Computed values

B3LYP-D4/C-PCM run on first intermediate in the aqueous cleavage of the Ge-O bond of Ge(OH)F2-OGe(OH)3 (a cluster model of GeO2) by H2O2 (keeping its O-O bond), 3 further explicit waters, etchant at 1 mol/L, associative path; at this point: adduct finished: Ge–O distance to the leaving group = 1.770 Å
B3LYP-D4/C-PCM run on second transition state in the aqueous cleavage of the Ge-O bond of Ge(OH)2F-OSiH3 (a cluster model of SiGe's oxide) by water, 3 further explicit waters, in pure water, associative path; at this point: H transfer finished: Ge–O distance to the leaving group = 1.790 Å, magnitude of the imaginary frequency ν‡ = 527 1/cm